[HSEsol] HfTiN (space group P3m1), S substituting for N, 1 in 9: DOS near EF (about ±0.4 eV) = 0.445 states/eV per atom
[r²SCAN] RbLiZnO₂ (space group I4̄m2), Na substitutional on Li, 1 in 5: substitution energy E_sub = 1.6 eV
[HSE12s] LaCuIn (space group P31m): DOS near EF (about ±0.4 eV) = 0.580 states/eV per atom
[r²SCAN] Ag5Cu, (010) film, about 8 Å thick ({11-20} on the underlying hexagonal axes), with Au for the outermost Ag: vacuum work function = 4.9 eV
[HISS] TaRu5Si4 (space group P4/mmm) (remark: doubtful): DOS near EF (about ±0.2 eV) = 0.293 states/eV per atom
[r²SCAN] Mg4Au5Al (space group P4/mmm): DOS near EF (about ±0.2 eV) = 0.234 states/eV per atom
[r²SCAN] Ta₅Mo₄Co (space group P4/mmm): a = 3.199 angstrom, c-axis lattice parameter = 15.79 angstrom, mass density = 13.85 g/cm^3, average nearest-neighbor distance = 2.750 angstrom, min. internuclear distance = 2.707 angstrom
[GGA-PBEsol] Rh8CoNi (space group P2/m): enthalpy of mixing ΔH_mix from the R3̄m end members Rh₄Co and Rh₄Ni = -0.022 meV per atom, ν (Hill average) = 0.258, isotropic aggregate VP = 6.404 km s⁻¹, isotropic aggregate VS = 3.657 km s⁻¹, θD^el = 514.5 K
[r²SCAN+SOC] Sc₂PdAg (space group Fm3̄m), neutral Pd vacancy defect, 32-atom cell, from the pure elements: E_form = 2.6 eV
[r²SCAN] Ag₆SiSO₈ (space group I4₁/amd), Zr substitutional on Ag (5-fold site), 1 in 12: a = 6.893 angstrom, c-axis lattice parameter = 18.89 angstrom, average distance from the dopant site to its 2 nearest neighbors = 1.988 angstrom, relative change in mean atomic volume = 3.300 %
[GGA-PBEsol] Fe₂NiGa (space group I4/mmm), Si substitutional on Ga, 1 in 9: a = 3.468 angstrom, c-axis lattice parameter = 7.492 angstrom, average distance from the dopant site to its 12 nearest neighbors = 2.490 angstrom, relative change in mean atomic volume = -0.589 %
[EV93] CsCaMnCl6 (space group C2), O substituting for Cl (site 1 of 3), 1 in 18: total spin magnetic moment of the cell = 11 μ_B, maximum site-projected spin moment = 3.747 μ_B
[HSEsol+SOC] AgAuSb₂Te₂ (space group Cm): DOS near EF (about ±0.4 eV) = 0.190 states/eV per atom, enthalpy of mixing ΔH_mix from the C2/m end members AgSbTe and AuSbTe = 11.35 meV per atom
[HSE12] Ga₃PAs₂(110) slab (space group Cmc2₁), 11.6 Å film: computed bandgap energy = 2.2 eV
[r²SCAN+rVV10] Cr23C6-type Co₂₃B₆, Sb substitutional on Co (next to 3 B), 1 in 23: DOS near EF (about ±0.4 eV) = 0.843 states/eV per atom, spin polarisation of the electronic states near the Fermi level = -63.20 %, total spin magnetic moment of the cell = 33.88 μ_B, maximum site-projected spin moment = 2.296 μ_B
[GGA-PBEsol] Sc₃CoZn₂(110) slab (space group P4/mmm), 9.0 Å film: average nearest-neighbor distance = 2.656 angstrom, slab thickness d between the centres of the outermost atoms = 6.929 angstrom, min. internuclear distance = 2.458 angstrom